Simulation summary

monoclinic Sn5O6 (Cc, monoclinic)
functional: HSE06 hybrid DFT
calculated minimum direct energy gap: 2.64 eV

orthorhombic InHoO3 (Pnma, orthorhombic)
functional: r2SCAN meta-GGA
mass density: 8.50 g/cm³
energy relative to competing phases: 49 meV atom⁻¹

NiPd7In2Al2 (Pm), (210) surface
functional: RPBE
remark: on the Pd3Al2 side of (210), C next to Ni, O to Al and Pd
E_TS for CO2 dissociation in RPBE: 0.50 eV

Ni7In2GaN2 (Amm2)
functional: revTPSS
calculated E_g: 0.0 eV

rhombohedral Y3SbS6 (R-3, rhombohedral)
functional: r2SCAN+rVV10
formation energy from the elements: -1.8 eV per atom

CaHg3Cd3O6(OH)Cl (Cm)
functional: r2SCAN+rVV10
mass density: 7.54 g/cm³
energy relative to competing phases: 23 meV atom⁻¹
cohesive energy: 3.25 eV per atom

Mo2Co3Si (P63/mmc)
functional: RPBE
DFT-RPBE adsorption energy E_ads of N: -1.42 eV

AlAs, (1 1 0) facet
functional: r2SCAN+rVV10
surface energy per unit area: 1.0 J/m²

eta-Zn2Mg (P63/mmc, hexagonal), (11-22) facet
functional: r2SCAN meta-GGA
workfunction: 4.1 eV

AlP (P42/mnm)
functional: G0W0 from r2SCAN
calculated G₀W₀ gap: 2.89 eV
experimental value: AlP (F-43m): band gap 2.4 eV (300 K)

monoclinic Hf4AsN4Te (P2/m, monoclinic), (0 0 1) facet
functional: r2SCAN meta-GGA
surface energy per unit area: 0.8 J/m²

Ti4WC4N (Cmcm), dilute Cu solute
functional: r2SCAN meta-GGA
Cu solution enthalpy: 3.39 eV
dissolution energy of copper at saturation: 3.39 eV
Cu-induced volume change per dopant atom: 1.2 Å3
change in heat of solution ΔH_sol on going from the elemental reference to saturation: 0.00 eV

Ag2SnSe2S (Cmc21), (100) surface
functional: r2SCAN+rVV10
surface energy per unit area: 0.2 J/m²

rhombohedral Zn2Au2Ag3 (R-3m, rhombohedral)
functional: r2SCAN meta-GGA
bulk modulus B: 115 GPa

rhombohedral Bi3Nd2Ba2 (R-3m, rhombohedral)
functional: r2SCAN+rVV10
volume per atom: 43 A^3/atom

antiperovskite Rh3ErC
functional: r2SCAN meta-GGA
volume per atom: 14 A^3/atom